Calculated properties

Compound	Space group	Theory	Result
AlTi3Sn7SbO16	C2/m	r²SCAN	volume per atom 15.0 Å3/atom
PbSiO4	I41/amd	r²SCAN	r2SCAN electronic dielectric constant 4.83